Computed values

crystal, symmetry, case, functional, remark, result
YB4 (yttrium tetraboride), P4/mbm, "neutral Y vacancy, 40-atom supercell", DFT-r2SCAN, -, average displacement of first-nearest-neighbor atoms away from the defect site 0.001 Å; largest host-atom relaxation distance 0.079 Å
Al4P3As, R3m, "(11-20) surface, 3.9 Å film", DFT-PBEsol, -, CBM depth below vacuum 3.84 eV
ordered Al0.75Ga0.25N, P-43m, -, DFT-PBEsol, -, transverse acoustic velocity vT in polycrystalline form 5.371 km/s; Debye temperature ΘD from the average sound velocity 806.3 K
PtPd5Si3, Amm2, "neutral Pd vacancy (site 1 of 3), 36-atom supercell", r2SCAN+D3(BJ)+SOC, -, density of states N(E) averaged over approximately EF ± 0.4 eV 0.220 states/eV per atom
K4ZnP2, R-3m, "substitutional Ag on the Zn site, (0001) biaxial strain ε∥ = +3% (ordered-cell indexing), 1 of 4 sublattice sites", DFT-r2SCAN, -, net spin magnetization integrated over the cell 1 μB; highest spin magnetic moment among all atomic sites 0.165 μB
In3AlGa2S3Se3, -, "substitutional Te on the Se site in a sheet, 1 out of 9", HSE06@PBE, -, IP 5.94 eV
4H-silicon carbide, -, "substitutional N on the C site (site 2 of 2), -1% biaxial strain in the (0001) plane, 1/16 doping", DFT (LDA), doubtful: it includes the strain energy of another functional's geometry, substitution energy -1.00 eV
InGa2AsSb2, P3m1, -, DFT-PBEsol, -, a-axis lattice constant 4.317 Å; length of lattice vector c 10.63 Å
GaAl2Sb3(11-20) surface, P3m1, film thickness 8.7 Å, DFT-HSE06, -, CBM depth below vacuum 3.85 eV
Hf4Ni4Pb3Si, P-43m, -, DFT-PBEsol, -, E_form -0.46 eV atom⁻¹
Mg2AuCd, Fm-3m, "(110) surface, 7.1 Å film", WC, doubtful: it includes the strain energy of another functional's geometry, γ_surf 0.77 J/m²
TiTaSi2(11-20) surface, P-6m2, film thickness 7.3 Å, MS2, -, calculated band gap 0.00 eV
ordered Sn0.0625Ge0.0625Si0.875, P-42m, "neutral Si vacancy (site 5 of 5), 32-atom supercell", DFT-PBEsol, -, average displacement of first-nearest-neighbor atoms away from the defect site -0.181 Å; largest host-atom relaxation distance 0.196 Å
Re2SiGe, P21, -, DFT-r2SCAN, -, density of states N(E) averaged over approximately EF ± 0.2 eV 0.655 states/eV per atom
TiCuAl2(100) surface, Imm2, film thickness 5.5 Å, DFT-PBE, -, vacuum work function 3.62 eV
TiMoN2O2(001) surface, C2/m, film thickness 18.9 Å, DFT-PBEsol, -, CBM depth below vacuum 5.11 eV
AgCl (silver chloride), P63mc, "(10-10) facet, film thickness 14.5 Å", SevenNet-l3i5 (machine-learned potential), -, γ_surf 0.10 J/m²
Pb4SnS5(11-20) surface, R-3m, film thickness 8.4 Å, DFT-PBE, -, γ_surf 0.21 J/m²
WMo3S8, Pmm2, "neutral Mo-on-S antisite (site 3 of 4), 24-atom cell", rev-vdW-DF2, -, net spin magnetization integrated over the cell 2.001 μB; highest spin magnetic moment among all atomic sites 1.601 μB
delta-Ni2Al3, P-3m1, "(0001) surface, 19.7 Å film", PET-OMat-S (machine-learned potential), -, γ_surf 1.67 J/m²
Sb2Te3 (antimony telluride), R-3m, "2D sheet, 2 layers thick", PBE+D3(BJ), -, energy of cleavage 0.48 J/m²
SnSb2S2Te2, R-3m, "neutral Sb vacancy, 28-atom supercell, referenced to the pure elements", DFT-PBEsol, -, energy of formation 0.49 eV
Zn (zinc), -, "thin film exposing the (0001) face, ~7 Å thick, outermost Zn replaced by Ga", r2SCAN+D3(BJ), -, vacuum work function 3.75 eV
Hf2ZrCN2, P-3m1, "neutral antisite C on the N sublattice, 24-atom supercell, referenced to the pure elements", DFT-PBE, -, energy of formation 1.37 eV